Calculated properties

Q: What does LDA give for Mn on the Mo site in MoTa (Cmmm) (dopant: Mn, 25%)?
A: The density of states N(E) averaged over approximately EF ± 0.4 eV is 0.717 states/eV per atom.

Task: estimate the HSE06@PBE result for Li4SrB2O6 (P42/mnm).
Answer: calculated band-gap energy 5.83 eV

Task: estimate the PET-OMat-S (machine-learned potential) result for Mo3NbSe8 (Pmm2) (remark: doubtful: it includes the strain energy of another functional's geometry).
Answer: ΔHf -0.71 eV/atom

Q: What does r2SCAN give for HfO8Ti2V (Cmmm) (remark: doubtful: the average over energy may be far from the value at the Fermi level itself, and can even change the other way)?
A: The density of states N(E) averaged over approximately EF ± 0.4 eV is 0.229 states/eV per atom.

Q: What does HSE06 give for BrClCuLi (P3m1)?
A: The calculated direct gap Eg,dir is 3.183 eV.

Task: estimate the PBE result for the (10-11) facet of Cu3Pt2 (R-3m) (4.6 Å thick).
Answer: work function φ 5.11 eV

Q: What does revPBE give for GeLa2Ni4Si3 (Amm2)?
A: The density of states N(E) averaged over approximately EF ± 0.4 eV is 0.723 states/eV per atom.

Task: estimate the PBEsol result for P on the Si site in SiSn7 (P-43m) (1/4 substitution).
Answer: substitution energy 0.10 eV

Task: estimate the PBE+D3 result for gamma-Ge2N4Si.
Answer: calculated band-gap energy 1.61 eV

Q: What does PBEsol give for P substituting for S in zinc-blende CdS (F-43m) (1 in 16)?
A: The lattice parameter a is 5.833 Å, the mean dopant-site bond length (CN = 4) is 2.480 Å and the change in cell volume per atom is 0.046 %.

Q: What does rVV10 give for rhombohedral MoSe2?
A: The volume is 21.3 A^3/atom.

Q: What does PBE0@PBE give for the (010) facet of HfO4Zr (P21/m) (7.1 Å thick)?
A: The calculated direct gap Eg,dir is 6.194 eV.

Q: What does SevenNet-0 (machine-learned potential) give for LiNaNbO6Ta (R3)?
A: The elastic constant C44 is 41.06 GPa, the ω_max(Γ) of the simulation cell is 888.4 cm-1, the mixing enthalpy with respect to R3 Li2TaNbO6 and R3 Na2TaNbO6 is 14.17 meV/atom, the VRH Poisson's ratio is 0.272, the longitudinal wave velocity of the polycrystalline aggregate is 5.311 km/s and the aggregate shear-wave velocity VS is 2.974 km/s.

Q: What does PBEsol give for the (001) surface of Fe2Co3 (C2/m) (11.9 Å film)?
A: The calculated band-gap energy is 0.00 eV.

Task: estimate the PBE result for N4NbO2Sc2Ta (Amm2).
Answer: bulk modulus B 147 GPa

Q: What does GFN1-xTB (tight binding) give for Al2AsP (Cm)?
A: The bulk modulus B is 69 GPa.